Computed values

According to hybrid DFT (HSE06), IrInS4 (space group P2/m) (in the unit cell of IrAuS4) has a calculated E_g (direct) of 1.488 eV.